Calculated properties

PBEsol (partly with r2SCAN force constants) + T-matrix and Boltzmann transport run on 4H-carborundum, O_C defect, 4H polytype, hexagonal (h) C site, charge +2, no free-carrier scattering, 1e20 defects/cm³, averaged over directions (remark: the same calculation in r2SCAN missed its lab check on dopants that give free carriers; the defect's scattering is probably a little low) finished: lattice thermal conductivity at 300 K (with only the defect's force-constant change) = 240 W/(m K)